LDA predicts that yttrium vanadate (YVO4) (Cmcm) has an energy relative to the I41/amd structure of 115.1 meV/atom.